Crystal & Functional & Remark & Energy change on adsorbing a free atom at the step's foot (negative if bound) [eV] \\
\hline
lone Co adatom on stepped Cu(111) at the B step (triangular microfacet) & RPBE & the same calculation in r2SCAN+rVV10 missed its lab check on metal adatoms & -3.022 \\
Ir/Rh(100), single adatom at a close-packed step & RPBE & the same calculation in r2SCAN+rVV10 missed its lab check on metal adatoms & -5.775 \\
lone iridium adatom at a B step on Ir(111) whose edge has zinc in every second site & r2SCAN+rVV10 & this method missed its lab check on metal adatoms; the adatom is metastable, as it's lower once it enters or rearranges the surface; the program warned about an electronic state; the added element's arrangement is assumed & -6.418 \\